Computed values

Q: What does r2SCAN+rVV10 give for an α-In2Se3-type monolayer of Ga2S3 at the transition state of uniform polarization reversal (the polar form is taken with its fourfold metal below and sixfold above, doped by two symmetric gates, carriers at 300 K, atoms held fixed) (remark: not checked against measurements)?
A: The electronic free energy relative to its polar form with 10×10¹³ holes per cm² is 23.28 meV per 5-atom cell, the electronic free energy relative to its polar form with 3×10¹³ holes per cm² is 68.51 meV per 5-atom cell, the electronic free energy relative to its polar form with 1×10¹³ holes per cm² is 84.20 meV per 5-atom cell, the electronic free energy relative to its polar form with no carriers is 92.48 meV per 5-atom cell, the electronic free energy relative to its polar form with 1×10¹³ electrons per cm² is 95.51 meV per 5-atom cell and the electronic free energy relative to its polar form with 3×10¹³ electrons per cm² is 101.71 meV per 5-atom cell.

Q: What does PBEsol give for an α-In2Se3-type monolayer of In2Se3 at the transition state of uniform polarization reversal (the polar form is taken with its fourfold metal below and sixfold above, doped by two symmetric gates, carriers at 300 K, atoms held fixed) (remark: not checked against measurements)?
A: The electronic free energy relative to its polar form with 10×10¹³ holes per cm² is 63.13 meV per 5-atom cell, the electronic free energy relative to its polar form with 3×10¹³ holes per cm² is 46.93 meV per 5-atom cell, the electronic free energy relative to its polar form with 1×10¹³ holes per cm² is 42.75 meV per 5-atom cell, the electronic free energy relative to its polar form with no carriers is 40.78 meV per 5-atom cell, the electronic free energy relative to its polar form with 1×10¹³ electrons per cm² is 42.00 meV per 5-atom cell and the electronic free energy relative to its polar form with 3×10¹³ electrons per cm² is 42.72 meV per 5-atom cell.